Simulation summary

According to B3LYP-D4/C-PCM, the transition state in the aqueous cleavage of the Ge-H bond of GeH(SiH3)2-H (a cluster model of SiGe) by acid hydrolysis with H3O⁺ (3 further explicit waters, etchant at 1 mol/L, direct path with no adduct; at this point: Ge-O forms, Ge-H breaks and 2 H transfers) has a germanium–hydrogen separation along the bond to the leaving group of 1.806 angstrom, a magnitude of the imaginary frequency ν‡ of 675 cm⁻¹, a germanium–oxygen separation along the forming bond of 2.353 angstrom and an attack angle relative to the bond to the leaving group of 173 degrees.